Task: estimate the r2SCAN+U result for vanadium(III) oxyfluoride (VOF) (No. 40).
Answer: switching energy barrier ΔE (upper limit) 424 meV atom⁻¹